Computed values

Compound, Case, Functional, Remark, Result
"Si(100)-(2×1), with one NH2 and one H on each dimer, and every NH2 on the same side of the row", "band of the symmetric Si-C stretch of CH3 bonded to Si (mixed with the bend of NH bonded to two Si; one mode per cell) at the reacting site after the step N-H* + SiMe3(NMe2) → N-SiMe3* + HNMe2, 1.2 nm² cell", r2SCAN+rVV10, the product may have lower forms, mean bond length ⟨r⟩ of the stretching bonds 1.871 angstrom; axial component of the bond's Cartesian interatomic force constant 14.5 eV/Å²; contribution of the assigned motion to the band 46 %
amorphous SiO2 with a surface OH density of 4.1 nm⁻², "band of the O-H stretch of hydrogen-bonded OH bonded to Si (one mode per cell) at the reacting site before the step O-H* + O-MoCl4* → (O)2MoCl3* + HCl (earlier: MoCl5 binds at O-H and loses Cl as HCl), lateral cell size 1.5 nm²", r2SCAN+rVV10, "one small patch, and a learned potential made the glass", mean bond length ⟨r⟩ of the stretching bonds 0.968 angstrom; axial component of the bond's Cartesian interatomic force constant 47.1 eV/Å²; H-bond length d(H···O) 2.11 angstrom